Within r²SCAN-D4/SMD//B3LYP-D4, aqueous Si–N cleavage in a silicon nitride cluster model (ring Si(NH2)2NH(SiH2NH)2, site Si(NH2)2-NH, etching species OH⁻) (plus 3 explicit H2O, etchant conc. 1 M, proceeding associatively on a path other than the lowest found) (remark: this method missed its lab check; ωB97M-V's Si-N barriers are far below those from measured etch rates) is found to have an effective activation Gibbs energy at 25 °C (maximum rise above the lowest preceding minimum, reactants included) of 57.9 kJ mol⁻¹. Within PBE0-D3(BJ)/SMD//B3LYP-D4, Si-Si bond cleavage in Si(SiH3)(OH)2-SiH3 (a cluster model of silicon) by NH3 in aqueous solution (plus 3 explicit H2O, etchant conc. 1 M, proceeding associatively on a path other than the lowest found) (remark: this method missed its lab check) is found to have an effective activation Gibbs energy at 25 °C (maximum rise above the lowest preceding minimum, reactants included) of 91.6 kJ mol⁻¹. the Si-Si bond-breaking attack of HF2⁻(aq) on the SiH2F-SiH3 cluster model of silicon (plus 3 explicit H2O, etchant conc. 1 M, proceeding associatively on a path other than the lowest found) was studied in ωB97M-V/C-PCM//B3LYP-D4 (remark: this method missed its lab check; rough, as a constrained structure stands in for a saddle), where its effective activation Gibbs energy at 25 °C (maximum rise above the lowest preceding minimum, reactants included) equals 73.3 kJ mol⁻¹. the aqueous cleavage of the Si-F bond of Si(OSiH3)3-F (a cluster model of fluorinated SiO2) by HO2⁻ (keeping its O-O bond) (3 added explicit waters, c(etchant) = 1 mol/L, along the associative path) was studied in PBE0-D3(BJ)/SMD//B3LYP-D4 (remark: this method missed its lab check), where its effective activation Gibbs energy at 25 °C (maximum rise above the lowest preceding minimum, reactants included) equals 34.5 kJ mol⁻¹ and its log10 of the Eyring rate constant per bond (s⁻¹) at 25 °C and 1 M etchant equals 6.7. Within ωB97M-V/C-PCM//B3LYP-D4, the aqueous cleavage of the Si-Ge bond of SiH2(GeH3)-GeH3 (a cluster model of SiGe) by HF2⁻ (3 further explicit waters, etchant at 1 mol/L, associative path) (remark: this method missed its lab check; rough, as its top isn't a saddle; ωB97M-V's barriers for Ge and SiGe are far above those from measured etch rates) is found to have an effective activation Gibbs energy at 25 °C (maximum rise above the lowest preceding minimum, reactants included) of 79.9 kJ mol⁻¹ and a log10 of the Eyring rate constant per bond (s⁻¹) at 25 °C and 1 M etchant of -1.2. Within PBE0-D3(BJ)/SMD//B3LYP-D4, the HF-assisted Si-O hydrolysis step in aqueous etching of SiO2 (modeled by the Si(OH)2F-OSi(OH)3 cluster) (3 added explicit waters, c(etchant) = 1 mol/L, along the associative path) (remark: this method missed its lab check) is found to have an effective activation Gibbs energy at 25 °C (maximum rise above the lowest preceding minimum, reactants included) of 78.1 kJ mol⁻¹ and a log10 of the Eyring rate constant per bond (s⁻¹) at 25 °C and 1 M etchant of -0.9. Within r²SCAN-D4/SMD//B3LYP-D4, aqueous Al-N scission with H2PO4⁻ as the etching species (Al(OH)2(H2O)-NHAl(OH)2(H2O) cluster for AlN) (microsolvated by 3 additional H2O, etchant at 1 M, associative route (new group binds the metal first), not the lowest identified) (remark: this method missed its lab check; the metal has fewer neighbors than in many solids, so may react far more easily than its film; the metal may hold too few waters; ωB97M-V's barriers on metals are below measured ones; forms with a further bridge, which can be much lower, were left out) is found to have an effective activation Gibbs energy at 25 °C (maximum rise above the lowest preceding minimum, reactants included) of 42.1 kJ mol⁻¹. Within r²SCAN-D4/SMD//B3LYP-D4, the aqueous cleavage of the Ge-Ge bond of Ge(GeH3)2(OH)-GeH3 (a cluster model of germanium) by water (3 further explicit waters, in pure water, direct path with no adduct) (remark: this method missed its lab check; rough, as its top isn't a saddle; ωB97M-V's barriers for Ge and SiGe are far above those from measured etch rates) is found to have an effective activation Gibbs energy at 25 °C (maximum rise above the lowest preceding minimum, reactants included) of 141.9 kJ mol⁻¹ and a log10(k_Eyring/s⁻¹) per bond at 25 °C in pure water of -12.1. the Si–Si cleavage step in silicon wet etching by aqueous HF2⁻ with NH4⁺ (cluster model Si(SiH3)F2-SiH3) (associative alternative to the most favorable pathway found, 1 M etchant as a preformed complex, 3 added explicit waters) was studied in r²SCAN-D4/SMD//B3LYP-D4 (remark: this method missed its lab check; rough, as a constrained structure stands in for a saddle), where its effective activation Gibbs energy at 25 °C (maximum rise above the lowest preceding minimum, reactants included) equals 65.6 kJ mol⁻¹. Within ωB97M-V/SMD//B3LYP-D4, H3O⁺-mediated In–N bond hydrolysis in In(OH)2(H2O)–NHIn(OH)2(H2O) (InN cluster model) in aqueous solution (hydrolysis in 1 M etchant with 3 extra explicit solvent waters) (remark: this method missed its lab check; the metal has fewer neighbors than in many solids, so may react far more easily than its film; the metal may hold too few waters; ωB97M-V's barriers on metals are below measured ones; forms with a further bridge, which can be much lower, were left out) is found to have an effective activation Gibbs energy at 25 °C (maximum rise above the lowest preceding minimum, reactants included) of 77.1 kJ mol⁻¹ and a log10 of the Eyring rate constant per bond (s⁻¹) at 25 °C and 1 M etchant of -0.7. Within ωB97M-V/SMD//B3LYP-D4, the reaction of the silicon oxynitride model cluster Si(OSiH3)2(NH2)-OSiH3 with HF in water to break the Si–O bond (3 added explicit waters, c(etchant) = 1 mol/L, along the associative path) (remark: this method missed its lab check; probably overstates the barrier, as another protonated group would leave first) is found to have an effective activation Gibbs energy at 25 °C (maximum rise above the lowest preceding minimum, reactants included) of 46.3 kJ mol⁻¹ and a log10 of the Eyring rate constant per bond (s⁻¹) at 25 °C and 1 M etchant of 4.7. Within ωB97M-V/SMD//B3LYP-D4, Nb–O bond cleavage in NbO(OH)2-ONbO(OH)2 (a cluster model of Nb2O5) by H3PO4 in aqueous solution (3 extra explicit H2O, [etchant] = 1 M, incoming ligand coordinates to the metal first) (remark: this method missed its lab check; rough, as its top isn't a saddle; the metal has fewer neighbors than in many solids, so may react far more easily than its film; the metal may hold too few waters; ωB97M-V's barriers on metals are below measured ones; forms with a further bridge, which can be much lower, were left out) is found to have an effective activation Gibbs energy at 25 °C (maximum rise above the lowest preceding minimum, reactants included) of 41.9 kJ mol⁻¹ and a log10 of the Eyring rate constant per bond (s⁻¹) at 25 °C and 1 M etchant of 5.4.